Q: What does r2SCAN give for Cs2AgRhCl6 [Fm-3m, #225]?
A: The electronic permittivity by r2SCAN is 4.98.

Task: estimate the r2SCAN result for germanium disulfide [P42/nmc, #137].
Answer: electronic permittivity by r2SCAN 5.28

Q: What does r2SCAN give for SrGe2O5 [P-1, #2]?
A: The electronic permittivity by r2SCAN is 3.56.

Q: What does r2SCAN give for KNbWO6 [Ima2, #46]?
A: The electronic permittivity by r2SCAN is 4.28.

Task: estimate the r2SCAN result for KTlF4 [P2/c, #13].
Answer: electronic permittivity by r2SCAN 2.56

Task: estimate the r2SCAN result for Cu3VO4 [I-42m].
Answer: electronic permittivity by r2SCAN 10.19

Q: What does r2SCAN give for Na5B3O6(C2O4) [P-1, #2]?
A: The electronic permittivity by r2SCAN is 2.18.

Q: What does r2SCAN give for lead hexaselenohypodiphosphate [P21/c, #14]?
A: The electronic permittivity by r2SCAN is 8.95.

Task: estimate the r2SCAN result for AgAl3S5 [P1, #1].
Answer: electronic permittivity by r2SCAN 4.90

Q: What does r2SCAN give for alpha-lithium aluminum hexahydride?
A: The electronic permittivity by r2SCAN is 3.47.

Task: estimate the r2SCAN result for SrLaZnTaO6 [F-43m, #216].
Answer: electronic permittivity by r2SCAN 4.61

Task: estimate the r2SCAN result for double perovskite Sr2InTaO6.
Answer: electronic permittivity by r2SCAN 4.12

Task: estimate the r2SCAN result for barium sulfate [I41/amd, #141].
Answer: electronic permittivity by r2SCAN 2.78

Task: estimate the r2SCAN result for antifluorite potassium telluride.
Answer: electronic permittivity by r2SCAN 3.23

Task: estimate the r2SCAN result for MgInGaTe4 [I-4, #82].
Answer: electronic permittivity by r2SCAN 7.35

Q: What does r2SCAN give for cesium hexafluoroarsenate [R-3m, #166]?
A: The electronic permittivity by r2SCAN is 2.02.